Calculated properties

When gas-phase CO⁺ formation via e⁻ + Ru(C4H6)(CO)2 → Ru(C4H6)(CO) + CO⁺ + 2e⁻ (ligand: butadiene) is calculated with ωB97M-V//ωB97X-D3(BJ) (remark: not checked against measurements), the thermodynamic threshold energy at 0 K is 15.96 eV. When LiTi3S6 (space group P-3m1) (r2SCAN structure) is calculated with r2SCAN + Boltzmann transport with a constant mean free path (remark: this method missed its lab check; without dispersion, so weakly bound layers or chains may lie too far apart; so anisotropic that a polycrystal's value can lie far from the mean; numerically unsure, as it hardly conducts in one direction), the Hall carrier density at 295 K from the absolute value of the average Hall coefficient is 0.761 ×10²² cm⁻³. When a N substitutional on O in alpha-alumina (charge +3, C1 symmetry, local vibrational mode: the only one) is calculated with PBEsol at r2SCAN's lattice (remark: its lab check passed, but had no case like this; the structure may be metastable in r2SCAN; may lie within the host's longitudinal optical band), the harmonic vibrational frequency is 886 cm-1. When an S atom (bonded to 4 F, and to 2 Rh of the surface) of intact adsorbed SF4 on Rh(111) (clean surface) (coverage 1.01 per nm²) is calculated with PBEsol ΔSCF on r2SCAN+rVV10 geometries (remark: not checked against measurements), the S 2p3/2 binding energy shift relative to S bonded to 4 F in gas-phase SF4, with the work function of the adsorbate-free surface added is -5.13 eV. We ran r2SCAN with a full core hole on an O atom (neighbours Zn at 1.93 Å (which has 4 O), In at 2.09 Å (4 O), In at 2.29 Å (5 O), Zn at 2.42 Å (5 O); 2.71 Å from the defect) at an O vacancy (charge +2; the missing O was bonded to 2 In and 1 Ga; nearest metals In at 2.2 Å, Ga at 2.7 Å, Zn at 2.7 Å, In at 2.7 Å and Zn at 3.0 Å) in non-crystalline In–Ga–Zn oxide with [In]:[Ga]:[Zn] = 2:1:1 (1 eV broadening, energy scale calibrated to ZnO's measured peak) (remark: such values missed their lab check; a learned potential made the glass) and found that its photon energy at which the O K-edge absorption cross section first reaches 0.25 Mb is 530.33 eV, its centre of gravity of the oxygen K-edge X-ray absorption spectrum over 528–548 eV is 538.17 eV, its O K-edge XAS peak position (1st of 4 peaks) is 533.7 eV, its O K-edge absorption peak energy (2nd of 4 peaks) is 538.5 eV, its E_peak (O K-edge absorption, peak 3 of 4) is 541.2 eV and its energy of the 4th of 4 peaks in the oxygen K-edge X-ray absorption spectrum is 545.5 eV. We ran rev-vdW-DF2//r2SCAN+rVV10 on the reaction PH* → P* + H* (decomposition of an adsorbed fragment; the group's H moves to a surface Si atom that is bonded to its site) bridging neighbouring atoms of two dimers in one row (Si and Si) on otherwise bare Si(001)-(2×1) (2.36 nm² cell) (remark: r2SCAN+rVV10 missed its lab check on barriers; a state with two lone dangling bonds may have a lower, spin-polarized form; other bonds change too; the path was followed in a higher electronic state; the surface rearranged as it relaxed) and found that its activation energy from the start of the reaction path is 0.88 eV and its energy barrier of the reverse step is 0.86 eV. When an N atom (bonded to H, C and N; donating an H bond to O) of intact adsorbed 1,2,4-triazole on monoclinic HfO2(-111) hydroxylated to 2.3 bridged and 2.3 terminal OH groups/nm² (coverage 0.76 per nm²) is calculated with HSE06 ΔSCF on r2SCAN+rVV10 geometries (remark: its lab check passed, but had no case like this), the N 1s XPS peak position on a binding-energy scale zeroed at the adsorbate-free surface's vacuum level and calibrated with one measured line is 406.60 eV. When the formation of the IrClBr⁺/Cl⁻ ion pair in electron collisions with free IrCl2Br molecules is calculated with ωB97M-V//ωB97X-D3(BJ) (remark: not checked against measurements; a ground state's spin is unsure), the thermodynamic threshold energy at 0 K is 8.73 eV.